Cs<sub>2</sub>Pa<sub>3</sub>OsO<sub>12</sub> [R-3m] | r²SCAN | mean Bader basin volume V<sub>Bader</sub> of Cs 42.0 Å3 | mean Bader basin volume V<sub>Bader</sub> of Pa 16.0 Å3 | mean Bader basin volume V<sub>Bader</sub> of Os 9.3 Å3 | mean Bader basin volume V<sub>Bader</sub> of O 17.0 Å3
Mn<sub>3</sub>PtO<sub>8</sub> [R-3m] | HSE06 | calculated energy band gap 2.61 eV